| formula | space group | case | theory | remark | result |
|---|---|---|---|---|---|
| orthorhombic strontium iridium oxide (Sr₂IrO₅) | Pnma | (001) facet, SrO-terminated, with 2 O beneath, from the bulk band edges | r²SCAN | - | ionization energy 3.77 eV |
| spinel magnesium scandium selenide | - | Dy_Sc, optimal growth conditions for forming the defect | r2SCAN with HSE06 band edges | - | formation energy with Fermi level in mid gap 0.14 eV |
| beta-aluminium fluoride | - | (110) facet, terminated by a half-occupied layer of Al₂F₂, with 4 F beneath, from the bulk band edges | r²SCAN | - | electron affinity 2.82 eV |
| K2CoCl4 | P21/c | (100) surface, ending in K over Cl | r2SCAN+U+rVV10 | - | filled surface states above valence top 0.13 eV; tensile surface stress averaged over directions -0.1 N/m |
| Nb8Mn | I4/mmm | Mn and Nb on each other's sites, charge: 0 | r²SCAN | - | energy to exchange two nearby atoms 0.00 eV |
| triclinic SrSi₇P₁₀ | P1 | S_P, 1a site at (0.55, 0.16, 0.91) | r2SCAN with HSE06 band edges | - | transition level above valence band (+1/0) 1.34 eV; transition level below conduction band (+1/0) 0.02 eV |
| Ca2MnTa2O8 | C2/c | (100) surface, ending in half a plane of Mn over O, from the bulk band edges | HSE06 | - | electron affinity 1.41 eV |
| rock-salt lead selenide | Fm3̄m | (210) facet, PbSe-terminated, with PbSe beneath | r2SCAN+rVV10 | - | tensile surface stress averaged over directions 0.0 N/m |
| cristobalite-like germanium diselenide | I4̄2d | F_Se, optimal growth conditions for forming the defect | r2SCAN+rVV10 with HSE06 band edges | - | formation energy with Fermi level in mid gap 1.12 eV |
| SnₓS₁₋ₓO₂ (x = 0.738) | P4₂/mnm | chemically disordered alloy | r²SCAN | The cell didn't keep the structure that is given, since its atoms lie 0.29 Å (rms) from their sites, so its values are those of a distorted form; Its mixing energy is beyond any such alloy's, so the calculation probably failed | mean lengths of the given structures bonds (Sn–O) 2.09 Å; mean lengths of the given structures bonds (S–O) 2.13 Å |
| orthorhombic cesium lead bromide | - | (010) facet, terminated by a half-occupied layer of Pb, with Br beneath, from the bulk band edges | r2SCAN+rVV10 | - | electron affinity 2.76 eV |
| tetragonal scheelite lutetium niobate | - | Ti_Nb | HSE06 | - | transition level above valence band (+1/-1) 1.16 eV; transition level below conduction band (+1/-1) 4.19 eV |